DD-RSH-CAM with spin-orbit coupling predicts that Li2BaSnS4 [I-42m] has a computed excess of the least direct gap over the band gap by DD-RSH-CAM of 0.00 eV.

DD-RSH-CAM with spin-orbit coupling predicts that ordered Mg0.75Cd0.25Te [P-43m] has a computed excess of the least direct gap over the band gap by DD-RSH-CAM of 0.00 eV.

DD-RSH-CAM with spin-orbit coupling gives Ca3Ga2P4 [C2/c] a computed excess of the least direct gap over the band gap by DD-RSH-CAM of 0.10 eV.

DD-RSH-CAM with spin-orbit coupling predicts that AgNaF4 [I4/mcm] has a computed excess of the least direct gap over the band gap by DD-RSH-CAM of 0.11 eV.

DD-RSH-CAM gives α-tetraphosphorus tetrasulfide a computed excess of the least direct gap over the band gap by DD-RSH-CAM of 0.04 eV.

DD-RSH-CAM with spin-orbit coupling gives AlGa2AsSe3 [P1] a computed excess of the least direct gap over the band gap by DD-RSH-CAM of 0.02 eV.

DD-RSH-CAM with spin-orbit coupling gives USrBa2O6 [R-3] a computed excess of the least direct gap over the band gap by DD-RSH-CAM of 0.05 eV.

DD-RSH-CAM with spin-orbit coupling gives MgCd2Te3 [Cc] a computed excess of the least direct gap over the band gap by DD-RSH-CAM of 0.00 eV.

DD-RSH-CAM with spin-orbit coupling gives Mg2CdSeS2 [Cmc21] a computed excess of the least direct gap over the band gap by DD-RSH-CAM of 0.00 eV.

DD-RSH-CAM with spin-orbit coupling gives defect chalcopyrite cadmium thiogallate a computed excess of the least direct gap over the band gap by DD-RSH-CAM of 0.00 eV.

DD-RSH-CAM with spin-orbit coupling predicts that α-Ga4GeO8 has a computed excess of the least direct gap over the band gap by DD-RSH-CAM of 0.02 eV.

DD-RSH-CAM with spin-orbit coupling predicts that cubic barium zirconate has a computed excess of the least direct gap over the band gap by DD-RSH-CAM of 0.30 eV.

DD-RSH-CAM with spin-orbit coupling gives HfCaTlF7 [Cmcm] a computed excess of the least direct gap over the band gap by DD-RSH-CAM of 0.05 eV.

DD-RSH-CAM with spin-orbit coupling gives 10H-zinc sulfide [P6_3mc] a computed excess of the least direct gap over the band gap by DD-RSH-CAM of 0.00 eV.

DD-RSH-CAM with spin-orbit coupling gives pyrochlore yttrium hafnate a computed excess of the least direct gap over the band gap by DD-RSH-CAM of 0.00 eV.

DD-RSH-CAM with spin-orbit coupling predicts that InZnAsSe [R3m] has a computed excess of the least direct gap over the band gap by DD-RSH-CAM of 0.00 eV.